Simulation summary

| Crystal | System | Method | Remark | Result |
|---|---|---|---|---|
| reaction RuO(dmpd)* → RuO* + dmpd* on Ru(0001) | dmpd: 2,4-dimethylpentadienyl | optB88-vdW//rev-vdW-DF2 | the same calculation in rev-vdW-DF2 missed its lab check; close to its periodic image, so may depend on the cell's size; the barrier may be far too high, as the path may not begin at the reactant's lowest pose; the saddle is mainly another motion than the bond's breaking | activation barrier from the adsorbed reactant 0.85 eV |
| reaction Ni(iPr-dad)2* → Ni(CH3CH(CH3)NCHCHNC(CH3)CH3)(iPr-dad)* + H* on Al/Ni-terminated NiAl(110) precovered with 7.3 CH3 per nm² | 1.64 nm² cell, iPr-dad: 1,4-diisopropyl-1,4-diazabutadiene | r2SCAN+rVV10//rev-vdW-DF2 | the same calculation in rev-vdW-DF2 missed its lab check on clean surfaces' barriers; the barrier may be too high, as the path starts above the reactants' lowest state | activation barrier from the adsorbed reactant 1.01 eV; energy of the transition state relative to the gas-phase reactant 0.22 eV; energy of the transition state less that on the clean surface, both relative to the gas 1.17 eV |
| reaction Ru(dmbd)(CO)3* → Ru(CO)3* + dmbd* on Al-terminated RuAl(100) precovered with 1.2 dmbd per nm² | 1.61 nm² cell, dmbd: 2,3-dimethylbutadiene | rev-vdW-DF2 | this method missed its lab check on clean surfaces' barriers | activation barrier from the adsorbed reactant 0.69 eV |
| the reaction MoF6* → MoF5* + F* on Mo(321) precovered with 5.4 Al per nm² | 1.11 nm² cell | optB88-vdW//rev-vdW-DF2 | the same calculation in rev-vdW-DF2 missed its lab check on clean surfaces' barriers | activation barrier from the adsorbed reactant 0.02 eV; energy of the transition state relative to the gas-phase reactant -3.53 eV |